Within DFT (r2SCAN), nickel gallium silicide (Ni6GaSi) (space group P4/mmm) is found to have a magnetization of 0.17 T and a degree of spin polarisation at the Fermi energy of -74 %.
Within r²SCAN shifted to the HSE06 gap, sodium bismuth indium oxide (Na4BiIn3O8) (space group R-3m) is found to have a n(0) of 2.00, a high-frequency relative permittivity of 3.98, a n at 589 nm of 2.07, a double refraction at long wavelengths of 0.112, a refractive-index anisotropy at 589 nm of 0.126 and an absorption threshold for vertical transitions at α = 1 μm⁻¹ of 3.59 eV.
Within DFT (r2SCAN), Li2MgSiSe4 (space group Pmn2_1) is found to have an E_hull of 0.0 meV/atom, a cohesive energy Ec of 3.60 eV/atom and a crystallographic density Dx of 3.36 g cm⁻³.
RhIr2Cu intermetallic (space group C2/m) was studied in DFT (r2SCAN), where its single-crystal elastic constant C11 equals 521 GPa, its single-crystal elastic constant C12 equals 141 GPa, its single-crystal elastic constant C13 equals 189 GPa, its single-crystal elastic constant C22 equals 558 GPa, its single-crystal elastic constant C23 equals 206 GPa and its single-crystal elastic constant C33 equals 505 GPa.
Within DFT (r2SCAN), cesium ozonide (space group P2_1/c) is found to have a B/G of 2.26, a longitudinal sound velocity of 2.62 km/s, a speed of sound (transverse waves) of 1.38 km/s, a mean sound velocity vm of 1.55 km/s, a Debye temperature of 168 K and a theoretical minimum κL of 0.40 W/(m K).
thiospinel CuV2S4 was studied in DFT (r2SCAN), where its L* equals 64, its a* (CIELAB colour) equals -1, its CIELAB yellow-blue coordinate b* equals -6 and its C*ab equals 6.
cesium barium plutonium oxide (Cs2BaPu3O12) (space group P-1) was studied in r²SCAN+U, where its net spin moment with SOC equals 1.91 μB per formula unit.
potassium copper selenide (KCu2Se2) (space group I4/mmm) was studied in DFT (r2SCAN), where its abs(CQ) for Cu equals 12.1 MHz, its highest Cu NQR frequency equals 6.06 MHz, its principal component of the electric field gradient at the selenium site equals -8.00 ×10²¹ V/m² and its asymmetry parameter of the electric field gradient at Se equals 0.00.
Within DFT (r2SCAN), cerium europium oxide (CeEu3O6) (space group R-3) is found to have a n(Ce 5d) per atom summed over filled states of 1.4, a DOS-weighted average of E − EF over occupied Ce 5d states of -4.06 eV, a n(Ce 4f) per atom summed over filled states of 0.9, a DOS-weighted average of E − EF over occupied Ce 4f states of -2.70 eV, a n(Eu 5d) per atom summed over filled states of 1.1 and a DOS-weighted average of E − EF over occupied Eu 5d states of -3.61 eV.
Cs2LiHSe (space group Amm2) was studied in r²SCAN+rVV10, where its electron effective mass equals 0.72 m0.
Within r²SCAN+rVV10 shifted to the HSE06 gap, Fr2K2OI2 (space group I4/mmm) is found to have a n(0) of 1.78, a high-frequency relative permittivity of 3.16, a n at 589 nm of 1.85, a double refraction at long wavelengths of 0.102, a refractive-index anisotropy at 589 nm of 0.171 and an absorption threshold for vertical transitions at α = 1 μm⁻¹ of 2.46 eV.
thallium copper cobalt chloride (TlCuCoCl4) (space group I-4) was studied in r²SCAN+U+rVV10, where its magnetization equals 0.19 T.